Compound, Space group, Case, Method, Average DOS within approximately ±0.4 eV of the Fermi level [states/eV per atom]
NbWS2Se2, "Cm, monoclinic", "neutral Cu at an interstitial site, supercell of 24 atoms", LDA, 0.380